Simulation summary

Formula	Symmetry	Case	Theory	Result
Tb2O2Te	#139	-	r²SCAN+SOC	intrinsic Seebeck coefficient at 900 K 534 μV/K
D03 TaW3	-	T/K = 600	DFT-r2SCAN	frequency below which phonons contribute 50% of κ_L 125 1/cm; frequency below which phonons contribute 90% of κ_L 172 1/cm
Cr4V2O9	#165	-	DFT-HSE06	ε_inf 5.42; n 2.33; birefringence Δn 0.008; R (below E_g) 0.159; electronic part of the polarisability (α_el) 21.1 Å³ per formula unit
ordered ZnTe0.25Se0.5S0.25	#121	T/K = 300	DFT-r2SCAN	lattice thermal conductivity along the a axis 12 W/m·K; phonon thermal conductivity along b 12 W/m·K; κ_lat (c axis) 13 W/m·K